AlZn2Sr4Si5 in P-6m2, hexagonal, neutral missing Si atom (site 2 of 4), 36-atom supercell; r²SCAN+D4; density of electronic states g(E) within roughly 0.4 eV on either side of the Fermi level 0.303 states/eV per atom
AlRh2Mg2 in P4/mbm, tetragonal, Pb-for-Mg substitution, 1/12 substitution; DFT-r2SCAN; a 6.311 Å; c 4.156 Å; ⟨dNN⟩ (dopant site, 15-fold coordination) 3.079 Å; lattice volume change on a per-atom basis 1.120 %
In5Hf6Sb in Cmmm, orthorhombic, Zn-for-In substitution (site 2 of 3), 1/15 substitution; DFT-r2SCAN; density of electronic states g(E) within roughly 0.4 eV on either side of the Fermi level 0.562 states/eV per atom
W2SSe3 in Imm2, neutral Li interstitial, 24-atom cell, from the pure elements; r²SCAN+rVV10 (remark: doubtful: the cells may differ in a second way, such as a distortion that only some of them made, so their differences needn't come from the stated change); defect formation energy -0.21 eV
ScInZnN in Cmcm; DFT-PBEsol; density of electronic states g(E) within roughly 0.4 eV on either side of the Fermi level 0.303 states/eV per atom
Sr3SeTe2 in Immm, (001) surface, 13.8 Å film; mBEEF (remark: doubtful: it includes the strain energy of another functional's geometry); surface energy σ 0.56 J m⁻²
Hg2La (11-20) in P6/mmm, hexagonal, film 12.5 angstroms in thickness; DFT-PBEsol; work function φ 3.90 eV
tellurium disulfide in C2, monoclinic, atomically thin sheet, 4 monolayers; r²SCAN+D3(BJ); electron affinity χ 3.98 eV
La5Sb3Br in P63/mcm, hexagonal, neutral missing Sb atom, 36 atoms per supercell, pure elements as reference; PET-OMat-S (machine-learned potential); defect formation energy 3.72 eV
Co2AuAgSn4 in C2/m; MACE-MPA-0 (machine-learned potential); Debye temperature from elastic constants 241.5 K
Al2Cu3Ag in P3m1, trigonal; DFT-HSE06; density of electronic states g(E) within roughly 0.4 eV on either side of the Fermi level 0.236 states/eV per atom
ScAgP2Se6, Te substituting for Se in a sheet, 1 in 18; DFT-HSE06; theoretical width of the largest electronic gap close to EF 2.560 eV; theoretical gap between the highest occupied and lowest unoccupied levels 2.560 eV
Pt4In in C2/c; DFT-r2SCAN; density of electronic states g(E) within roughly 0.4 eV on either side of the Fermi level 0.585 states/eV per atom
Fe3Pt4Ni2 in C2/m; DFT-r2SCAN; mean nearest-neighbour (NN) distance of platinum for a coordination number of 12 2.673 Å
Y3Pt2AgIn3 in P-62m, (10-10) surface, 20.0 Å film; DFT (LDA); work function φ 3.72 eV
SnPd5, (110) surface slab, ~9 Å thick ({111} of the parent cubic lattice), outermost Pd replaced by Cu; DFT-r2SCAN; density of electronic states g(E) within roughly 0.2 eV on either side of the Fermi level 0.376 states/eV per atom